Simulation summary

## PtTiS$_2$Se$_2$ [P-3m1, #164], at 3 GPa
HSE06+D3(BJ) results
electronic density of states near the Fermi level (within about 0.2 eV): 0.111 states/eV per atom

## ZnPt$_2$ScLa [I-4m2, #119], +3% biaxial strain in the (001) plane, other dimensions held
HSEsol results
electronic density of states near the Fermi level (within about 0.2 eV): 0.545 states/eV per atom
E(ε) − E(0): 25.12 meV atom⁻¹
average in-plane normal stress (+ tensile, − compressive): 6.087 GPa

## fluorite-type cobalt disilicide, -3% uniaxial strain along [111], other dimensions held
DFT-PBEsol results
electronic density of states near the Fermi level (within about 0.2 eV): 0.331 states/eV per atom
average v$_F$: 7.560 10⁵ m/s
orientationally averaged unscreened plasma frequency: 6.563 eV
ħω_p,ab: 6.521 eV
ω$_p$ ∥ c: 6.647 eV
direction-averaged ρλ: 9.134 10⁻¹⁶ Ω m²
lab value: unstrained CoSi2 (Fm-3m): plasma energy 5.8 eV (optical)

## TaNbGe [Fmmm], -1% uniaxial strain along [001]
hybrid DFT (HSE06) results
electronic density of states near the Fermi level (within about 0.2 eV): 0.462 states/eV per atom
E(ε) − E(0): 1.562 meV atom⁻¹
uniaxial normal stress (compression negative): -2.841 GPa

## Ti4C2GeSn [P-6m2]
DFT (r2SCAN) results
electronic density of states near the Fermi level (within about 0.2 eV): 0.398 states/eV per atom

## NiMoNbTa [F-43m, #216]
DFT (r2SCAN) results
electronic density of states near the Fermi level (within about 0.2 eV): 1.125 states/eV per atom
average v$_F$: 3.190 10⁵ m/s
orientationally averaged unscreened plasma frequency: 5.497 eV
direction-averaged ρλ: 6.471 10⁻¹⁶ Ω m²

## Hg5S4Se [I4/mmm]
DFT-PBEsol results
electronic density of states near the Fermi level (within about 0.2 eV): 0.463 states/eV per atom
G$_{Hill}$: 22.54 GPa
aggregate Young's modulus Y (VRH): 61.69 GPa
C$_{11}$: 110.6 GPa
C$_{12}$: 63.70 GPa
C$_{13}$: 63.13 GPa

## NiAs-type SnCu [P63/mmc], -1% biaxial strain in the (0001) plane
HISS results
electronic density of states near the Fermi level (within about 0.2 eV): 0.249 states/eV per atom
average v$_F$: 14.04 10⁵ m/s

## V$_3$HfP$_2$ [I4mm, #107], +1.5% biaxial strain in the (110) plane, other dimensions held
DFT (r2SCAN) results
electronic density of states near the Fermi level (within about 0.2 eV): 0.744 states/eV per atom
E(ε) − E(0): 9.560 meV atom⁻¹
average in-plane normal stress (+ tensile, − compressive): 7.000 GPa

## Pt$_3$W [I4/mmm, #139]
HISS results
electronic density of states near the Fermi level (within about 0.2 eV): 0.455 states/eV per atom
average v$_F$: 6.016 10⁵ m/s

## AgW$_3$ [Cmmm, #65]
vdW-DF-cx results
electronic density of states near the Fermi level (within about 0.2 eV): 0.612 states/eV per atom
average v$_F$: 5.444 10⁵ m/s

## In$_2$Rh$_4$NbTa$_3$ [Amm2, #38], -0.8% biaxial strain in the (010) plane
WC results
electronic density of states near the Fermi level (within about 0.2 eV): 0.778 states/eV per atom

## ZnCoTi [Cmcm, #63]
DFT (r2SCAN) results
electronic density of states near the Fermi level (within about 0.2 eV): 0.535 states/eV per atom

## HfTiGe [I4/mmm]
MS-PBEl results
electronic density of states near the Fermi level (within about 0.2 eV): 0.857 states/eV per atom

## Al$_4$Pt$_2$Ru [R-3m, #166]
r2SCAN+SOC results
electronic density of states near the Fermi level (within about 0.2 eV): 0.260 states/eV per atom

## InB2NSb2 [Cm]
hybrid DFT (HSE06) results
remark: doubtful
electronic density of states near the Fermi level (within about 0.2 eV): 0.159 states/eV per atom

## Au$_3$Y$_2$Si [R-3m, #166]
DFT (r2SCAN) results
electronic density of states near the Fermi level (within about 0.2 eV): 0.522 states/eV per atom
orientationally averaged unscreened plasma frequency: 4.332 eV
ħω_p,ab: 3.803 eV
ω$_p$ ∥ c: 5.232 eV
direction-averaged ρλ: 15.40 10⁻¹⁶ Ω m²
resistivity–mean free path product in the basal plane: 18.69 10⁻¹⁶ Ω m²

## Ni$_7$Ge [Fm-3m, #225], +3.6% biaxial strain in the (001) plane
DFT-PBEsol results
electronic density of states near the Fermi level (within about 0.2 eV): 1.340 states/eV per atom
spin polarisation in the vicinity of the Fermi level: -60.50 %
largest local magnetic moment (spin contribution): 0.574 Bohr magnetons
E(ε) − E(0): 16.93 meV atom⁻¹
average in-plane normal stress (+ tensile, − compressive): 6.264 GPa

## PtSc [Cmcm, #63]
r2SCAN+rVV10 results
electronic density of states near the Fermi level (within about 0.2 eV): 0.708 states/eV per atom
average v$_F$: 4.145 10⁵ m/s

## Lu2AsBi [R-3m]
MS-PBEl results
electronic density of states near the Fermi level (within about 0.2 eV): 0.178 states/eV per atom
average v$_F$: 7.241 10⁵ m/s

## ZrTa2TiB4 [Pmm2]
DFT (r2SCAN) results
electronic density of states near the Fermi level (within about 0.2 eV): 0.349 states/eV per atom

## In$_4$AuAg [P4/mmm, #123], on the lattice of NiAuIn4
DFT (r2SCAN) results
electronic density of states near the Fermi level (within about 0.2 eV): 0.299 states/eV per atom
orientationally averaged unscreened plasma frequency: 7.947 eV
ħω_p,ab: 7.925 eV
ω$_p$ ∥ c: 7.989 eV
direction-averaged ρλ: 10.56 10⁻¹⁶ Ω m²
resistivity–mean free path product in the basal plane: 10.78 10⁻¹⁶ Ω m²

## MoWNbC$_3$ [Cm, #8]
WC results
electronic density of states near the Fermi level (within about 0.2 eV): 0.493 states/eV per atom

## D022 vanadium trialuminide, +1.6% uniaxial strain along [100]
TM results
electronic density of states near the Fermi level (within about 0.2 eV): 0.237 states/eV per atom
average v$_F$: 2.002 10⁵ m/s
E(ε) − E(0): 2.341 meV atom⁻¹
uniaxial normal stress (compression negative): 3.076 GPa